Calculated properties

1. MoO(OH)Cl2* fragmentation step giving MoOCl2* + OH* on an Mo(111) slab: rev-vdW-DF2 length of the breaking Mo-O bond in the transition state 2.61 Å, magnitude of the TS imaginary frequency with the slab atoms held fixed 311 1/cm, Bader charge on the adsorbate in the transition state (net) -1.96 e, ZPE(TS) − ZPE(reactant state) -0.04 eV
2. MoO(OH)Cl2* + H* → MoOCl2* + H2O* on the Mo/N-terminated β-Mo2N(001) surface: rev-vdW-DF2 length of the breaking Mo-O bond in the transition state 3.43 Å, length of the forming O-H bond in the transition state 1.34 Å, magnitude of the TS imaginary frequency with the slab atoms held fixed 1286 1/cm, Bader charge on the adsorbate in the transition state (net) -1.51 e, ZPE(TS) − ZPE(reactant state) -0.09 eV
3. the reaction MoOI* → MoI* + O* on Si-terminated tetragonal MoSi2(112): rev-vdW-DF2 length of the breaking Mo-O bond in the transition state 2.26 Å, magnitude of the TS imaginary frequency with the slab atoms held fixed 102 1/cm, Bader charge on the adsorbate in the transition state (net) -1.25 e, ZPE(TS) − ZPE(reactant state) -0.02 eV